Calculated properties

When IrSiO$_{4}$ in P2$_{1}$ is calculated with DFT (r2SCAN) (remark: the magnetic order is undecided), the maximum on-site magnetic moment is 0.27 μ_B, the net magnetization is 0.01 T, the absolute value of the spin polarization at E$_{F}$ is 4 % and the magnetic energy difference ΔE = E$_{other}$ − E$_{FM}$ (lowest-energy other order) is -3 meV per magnetic atom.
We ran DFT (r2SCAN) on CuHfF2 in P-4 (remark: the magnetic order is undecided) and found that its maximum on-site magnetic moment is 0.20 μ_B, its net magnetization is 0.02 T and its absolute value of the spin polarization at E$_{F}$ is 8 %.
When V$_{2}$Hf$_{6}$Ge in P-6m2 is calculated with DFT (r2SCAN), the maximum on-site magnetic moment is 1.86 μ_B, the net magnetization is 0.00 T, the absolute value of the spin polarization at E$_{F}$ is 0.00 % and the magnetic energy difference ΔE = E$_{other}$ − E$_{FM}$ (lowest-energy other order) is -62 meV per magnetic atom.
We ran r2SCAN+U on CuScO$_{5}$As in Pnma (remark: the magnetic order is undecided) and found that its maximum on-site magnetic moment is 0.71 μ_B, its net magnetization is 0.00 T and its magnetic energy difference ΔE = E$_{other}$ − E$_{FM}$ (lowest-energy other order) is -0.4 meV per magnetic atom.
We ran r2SCAN+U on lead nickelate in R3c and found that its maximum on-site magnetic moment is 1.67 μ_B, its net magnetization is 0.00 T and its magnetic energy difference ΔE = E$_{other}$ − E$_{FM}$ (lowest-energy other order) is -45 meV per magnetic atom.
When Al$_{13}$Fe$_{2}$Nb$_{5}$ in I4/m is calculated with DFT-PBEsol, the maximum on-site magnetic moment is 2.38 μ_B, the net magnetization is 0.00 T, the absolute value of the spin polarization at E$_{F}$ is 0.00 % and the magnetic energy difference ΔE = E$_{other}$ − E$_{FM}$ (lowest-energy other order) is -106 meV per magnetic atom.
When HfNiBi$_{2}$O$_{6}$ in P2$_{1}$/m is calculated with r2SCAN+U+rVV10, the maximum on-site magnetic moment is 1.68 μ_B, the net magnetization is 0.00 T and the magnetic energy difference ΔE = E$_{other}$ − E$_{FM}$ (lowest-energy other order) is -47 meV per magnetic atom.
We ran DFT (r2SCAN) on Os$_{3}$La$_{2}$NaO$_{11}$ in Pn-3 and found that its maximum on-site magnetic moment is 0.63 μ_B, its net magnetization is 0.00 T and its magnetic energy difference ΔE = E$_{other}$ − E$_{FM}$ (lowest-energy other order) is -63.6 meV per magnetic atom.